Simulation summary

tetragonal ZrPdGe2 in P4/nmm, no. 129, in the unit cell of ZrAuGe2 by PBEsol → room-temperature resistivity 42.5 uOhm cm
tetragonal ScTi4Cu in P4/mmm, no. 123 by PBEsol → room-temperature resistivity 72.9 uOhm cm
orthorhombic CoNiB2 in Pmn2_1, no. 31 by r²SCAN → room-temperature resistivity 19.7 uOhm cm
rhombohedral Hf2PdAl3 in R-3m, no. 166, in the unit cell of Hf2NiAl3 by r²SCAN → room-temperature resistivity 25.9 uOhm cm